According to r2SCAN+rVV10, Rb2K3AgP2 (P63/mmc) has an electron effective mass in the ab plane of 0.34 mₑ and an electron effective mass along the c axis of 0.20 mₑ.

At the r²SCAN level, orthorhombic Ba2PdGe (Amm2, No. 38) shows a mean Bader atomic volume of barium of 31.5 Å^3, a mean Bader atomic volume of palladium of 32.9 Å^3 and a mean Bader atomic volume of germanium of 34.1 Å^3.

According to r²SCAN, InSn (Cmmm) has a plasma frequency of 10.09 eV, a root-mean-square Fermi velocity of 14.7 ×10⁵ m/s, a ρλ of 7.39 ×10⁻¹⁶ Ω m², a minimum plasma energy ħω_p of 9.54 eV, a maximum plasma frequency of 10.69 eV and a product of bulk resistivity and mean free path (ρ_0λ) along the optimal axis of 6.82 ×10⁻¹⁶ Ω m².

According to r²SCAN, tetragonal La2RhGa10 (I4/mmm, No. 139) has a worst-axis ρ_0λ of 43.1 ×10⁻¹⁶ Ω m².

At the r²SCAN level, monoclinic Ca6As2NS (P21/c, No. 14) shows a magnitude of C_Q(N) of 0.718 MHz, a highest N NQR frequency of 0.681 MHz, an electric field gradient V_zz at S of -2.58 ×10²¹ V/m², an EFG asymmetry parameter η at the S site of 0.91, a magnitude of C_Q(S) of 4.33 MHz and a highest S NQR frequency of 2.44 MHz.

At the r²SCAN level, tetragonal BaCa4Au5 (P4/mmm, No. 123) shows a wavelength of the dip in R(λ) of 550 nm and a reflectivity at the dip wavelength of 32 %.

According to HSE06, Cr2(PO4)3 (R-3) has a largest sphere-integrated Cr moment magnitude of 1.69 μB.

According to r²SCAN, monoclinic V3Ni4As4 (Pm, No. 6) has a C11 of 195 GPa, a C12 of 93.1 GPa, a C13 of 85.5 GPa, a C22 of 224 GPa, a C23 of 99.6 GPa and a C33 of 283 GPa.